Compound  System  Theory  Remark  Thermodynamic threshold (T = 0 K) [eV]
the gas-phase dissociative ionization e⁻ + GaH(OiPr) → Ga(OiPr)⁺ + H + 2 e⁻  -  B2GP-PLYP-D3(BJ)//ωB97X-D3(BJ)  not checked against measurements  9.84
reaction WO2I2(g) + e⁻ → WO2I⁺(g) + I⁻(g) + e⁻  -  B2GP-PLYP-D3(BJ)//ωB97X-D3(BJ)  not checked against measurements  9.44
gas-phase dissociative electron attachment e⁻ + Ir(Me-amd)(C2H4) → Ir(Me-amd)⁻ (rearranged) + C2H4  Me-amd: N,N'-dimethylacetamidinato  PBE0-D3(BJ)//ωB97X-D3(BJ)  not checked against measurements; includes a large, rough spin-orbit shift  1.94
gas-phase electron-impact dissociative ionization e + ZrCl3(NH2) → ZrCl2(NH2)⁺ + Cl + 2e  -  CCSD(T)//ωB97X-D3(BJ)  not checked against measurements  12.12
the gas-phase dissociative ionization e⁻ + ReO2(NH2) → ReO(NH2) + O⁺ + 2 e⁻  -  PBE0-D3(BJ)//ωB97X-D3(BJ)  not checked against measurements  20.92
reaction AlH3(AsH3)(g) + e⁻ → AlH2(AsH3)⁺(g) + H⁻(g) + e⁻  -  ωB97M-V//ωB97X-D3(BJ)  not checked against measurements  8.73
gas-phase dissociative ionization e⁻ + SnCpCl3 → SnCl3⁺ + Cp + 2 e⁻  -  r2SCAN-D4//ωB97X-D3(BJ)  not checked against measurements  10.76
the gas-phase dissociative electron attachment e⁻ + Ir(Me-amd)(cod) → Ir(cod) + Me-amd⁻  Me-amd: N,N'-dimethylacetamidinato, cod: 1,5-cyclooctadiene  B2GP-PLYP-D3(BJ)//ωB97X-D3(BJ)  not checked against measurements  3.31
gas-phase dissociative electron attachment e⁻ + TaCl2(NMe2) → TaCl(NMe2) + Cl⁻  -  B2GP-PLYP-D3(BJ)//ωB97X-D3(BJ)  not checked against measurements; a ground state's spin is unsure  1.42
dissociative electron attachment to gas-phase GeHF2 yielding F⁻ and GeHF  -  CCSD(T)//ωB97X-D3(BJ)  not checked against measurements  0.48
gas-phase electron-impact dissociative ionization e + SiCl2(AsH3) → SiCl(AsH3)⁺ + Cl + 2e  -  ωB97M-V//ωB97X-D3(BJ)  not checked against measurements  10.73
the gas-phase ion-pair formation e⁻ + H2O2 → HO2⁺ + H⁻ + e⁻  parent molecule: hydrogen peroxide  B2GP-PLYP-D3(BJ)//ωB97X-D3(BJ)  not checked against measurements  14.26